Calculated properties

With DFT (r2SCAN), we obtain for an In atom (neighbours O at 2.08, 2.15, 2.18 and 2.38 Å; nearest metal Ga at 2.99 Å; 1.13 Å from the defect) with the most spin in its sphere at an O vacancy (charge +1; the missing O was bonded to 2 In and 1 Ga; nearest metals In at 1.1 Å, In at 2.4 Å, Ga at 2.9 Å, Ga at 3.3 Å and Zn at 3.7 Å) in amorphous InGaZnO4 (cooled at 270 K/ps) (remark: a learned potential made the glass; the structure isn't a minimum in HSE06; this form is never the stable one in HSE06) an integrated s spin density within the atom's PAW sphere of 0.101 electrons, a p-orbital spin population in the atom's PAW sphere of 0.055 electrons and a net spin of d character in the atom's projector augmented-wave sphere of 0.007 electrons.